Calculated properties

Within DFT (r2SCAN), SrCaIr$_2$Fe$_2$Ge$_4$ (No. 21) is found to have an average DOS within approximately ±0.4 eV of the Fermi level of 0.561 states/eV per atom, a spin polarisation near the Fermi level of -13.43 %, a highest Γ-point phonon frequency of the simulation cell of 249.1 cm⁻¹, a maximum spin magnetic moment on a single atom of 2.801 μB and a ΔH$_{mix}$ relative to CaIrFeGe$_2$ (I$\bar{4}$m2) and SrIrFeGe$_2$ (I$\bar{4}$m2) of 5.156 meV/atom.